InGaZnO4 in P2/m, no. 10, Mg_Zn-V_Zn, alloy with ordered site occupancy
functional: DFT (r2SCAN)
complex binding energy (Mg_Zn (q = 0) + V_Zn (q = -2) → (Mg_Zn–V_Zn) (q = -2), energy released on pairing): 0.05 eV

hexagonal La2O3 in P-3m1, Al on La's site next to Zr on La's site
functional: DFT (r2SCAN)
remark: the host may rearrange around Al_La–Zr_La(+2)
complex binding energy (Al_La (q = +1) + Zr_La (q = +1) → (Al_La–Zr_La) (q = +2), energy released on pairing): 0.06 eV

Si, In_Si-Cr_i
functional: DFT (r2SCAN)
complex binding energy (In_Si (q = -1) + Cr_i (q = +1) → (In_Si–Cr_i) (q = 0), energy released on pairing): 0.53 eV

β-Si3N4 in P63/m, O on N's site next to Si on N's site
functional: PBE0
remark: some electrons of O_N–Si_N(-4) may be the host's own; O_N–Si_N(-4) may not be converged; the host may rearrange around O_N(-3); some electrons of O_N(-3) may be the host's own
complex binding energy (O_N (q = -3) + Si_N (q = -1) → (O_N–Si_N) (q = -4), energy released on pairing): 0.08 eV

wurtzite BeO in P63mc, no. 186, V_Be-V_O
functional: hybrid DFT (HSE06)
remark: v_Be–v_O(-4) is lower with its parts further apart; v_Be–v_O(-4) may not be converged
complex binding energy (V_Be (q = -2) + V_O (q = -2) → (V_Be–V_O) (q = -4), energy released on pairing): -1.72 eV

ordered Hf0.5Zr0.5O2 in Pc, no. 7, La_Zr-Y_Hf, alloy with ordered site occupancy
functional: hybrid DFT (HSE06)
complex binding energy (La_Zr (q = 0) + Y_Hf (q = 0) → (La_Zr–Y_Hf) (q = 0), energy released on pairing): 0.71 eV
complex binding energy (La_Zr (q = -1) + Y_Hf (q = -1) → (La_Zr–Y_Hf) (q = -2), energy released on pairing): -0.10 eV

m-HfO2, Ca_Hf-W_Hf
functional: hybrid DFT (HSE06)
complex binding energy (Fermi energy at mid-gap, energy released on pairing): 1.16 eV

4H-SiC in P63mc, no. 186, Ga_Si-O_C
functional: DFT (r2SCAN)
complex binding energy (Ga_Si (q = -1) + O_C (q = +2) → (Ga_Si–O_C) (q = +1), energy released on pairing): 1.82 eV
complex binding energy (Ga_Si (q = -1) + O_C (q = +1) → (Ga_Si–O_C) (q = 0), energy released on pairing): 1.18 eV
complex binding energy (Ga_Si (q = -1) + O_C (q = 0) → (Ga_Si–O_C) (q = -1), energy released on pairing): 0.64 eV

alpha-quartz SiO2 in P3221, no. 154, V_Si-H_i
functional: hybrid DFT (HSE06)
remark: v_Si–H_i(-1) may not be converged; the host may rearrange around v_Si(-2)
complex binding energy (V_Si (q = -2) + H_i (q = +1) → (V_Si–H_i) (q = -1), energy released on pairing): 4.63 eV

α-Al2O3 in R-3c, no. 167, C_Al-C_O
functional: hybrid DFT (HSE06)
remark: the host may rearrange around C_Al(-3); a level of C_Al–C_O may be missing
complex binding energy (Fermi energy at the conduction band edge, energy released on pairing): 0.31 eV

anatase (TiO2), V_O-V_O
functional: hybrid DFT (HSE06)
complex binding energy (Fermi level at the host's own trapped hole's level, energy released on pairing): -0.19 eV
complex binding energy (Fermi energy at mid-gap, energy released on pairing): -0.19 eV
complex binding energy (Fermi energy at the conduction band edge, energy released on pairing): -0.19 eV
complex binding energy (neutral defects, energy released on pairing): -0.19 eV

wurtzite GaN in P63mc, C on Ga's site next to Zn on Ga's site
functional: hybrid DFT (HSE06)
complex binding energy (Fermi energy at the valence band edge, energy released on pairing): 1.14 eV
complex binding energy (Fermi energy at mid-gap, energy released on pairing): 0.65 eV
complex binding energy (Fermi energy at the conduction band edge, energy released on pairing): 0.65 eV
complex binding energy (neutral defects, energy released on pairing): 3.51 eV

β-Ga2O3, Hf_Ga-Sn_Ga
functional: DFT (r2SCAN)
complex binding energy (Hf_Ga (q = +1) + Sn_Ga (q = +1) → (Hf_Ga–Sn_Ga) (q = +2), energy released on pairing): -0.42 eV

monoclinic ZrO2 in P21/c, no. 14, Cl_O-F_i
functional: hybrid DFT (HSE06)
remark: F_i(+1) can rearrange into a lower defect; F_i can rearrange into a lower defect
complex binding energy (Cl_O (q = +1) + F_i (q = +1) → (Cl_O–F_i) (q = +2), energy released on pairing): 1.94 eV

bixbyite In2O3 in Ia-3, no. 206, Mg_In-Zr_In
functional: PBE0
complex binding energy (Mg_In (q = 0) + Zr_In (q = +1) → (Mg_In–Zr_In) (q = +1), energy released on pairing): 0.13 eV
complex binding energy (Mg_In (q = -1) + Zr_In (q = +1) → (Mg_In–Zr_In) (q = 0), energy released on pairing): 0.48 eV

c-BN, C_N-V_B
functional: hybrid DFT (HSE06)
remark: C_N–v_B(-3) may not be converged; C_N–v_B can rearrange into a lower defect; v_B(-3) may not be converged
complex binding energy (Fermi energy at the conduction band edge, energy released on pairing): -3.13 eV

rutile SnO2 in P42/mnm, Ga on Sn's site next to Ga on Sn's site
functional: hybrid DFT (HSE06)
remark: the host may rearrange around Ga_Sn–Ga_Sn(+1)
complex binding energy (Fermi energy at the valence band edge, energy released on pairing): -0.08 eV

Cu2O in Pn-3m, no. 224, Na_Cu-Zn_Cu
functional: DFT (r2SCAN)
complex binding energy (Na_Cu (q = 0) + Zn_Cu (q = +1) → (Na_Cu–Zn_Cu) (q = +1), energy released on pairing): 0.13 eV
complex binding energy (Na_Cu (q = 0) + Zn_Cu (q = 0) → (Na_Cu–Zn_Cu) (q = 0), energy released on pairing): 0.24 eV
complex binding energy (Na_Cu (q = 0) + Zn_Cu (q = -1) → (Na_Cu–Zn_Cu) (q = -1), energy released on pairing): 0.35 eV

cubic Y2O3 in Ia-3, Hf on Y's site next to Si on Y's site
functional: hybrid DFT (HSE06)
complex binding energy (Hf_Y (q = +1) + Si_Y (q = +2) → (Hf_Y–Si_Y) (q = +3), energy released on pairing): -0.26 eV
complex binding energy (Hf_Y (q = +1) + Si_Y (q = +1) → (Hf_Y–Si_Y) (q = +2), energy released on pairing): -0.09 eV
complex binding energy (Hf_Y (q = +1) + Si_Y (q = -1) → (Hf_Y–Si_Y) (q = 0), energy released on pairing): 0.56 eV
complex binding energy (Hf_Y (q = 0) + Si_Y (q = -1) → (Hf_Y–Si_Y) (q = -1), energy released on pairing): 0.69 eV
complex binding energy (Hf_Y (q = -1) + Si_Y (q = -1) → (Hf_Y–Si_Y) (q = -2), energy released on pairing): 0.66 eV

InP, S_P-V_P
functional: hybrid DFT (HSE06)
complex binding energy (S_P (q = +1) + V_P (q = +1) → (S_P–V_P) (q = +2), energy released on pairing): -0.09 eV